r2SCAN+rVV10 run on tetragonal F4LiO2Tc in P-42_1m finished: volume per atom = 11.6 Å³ per atom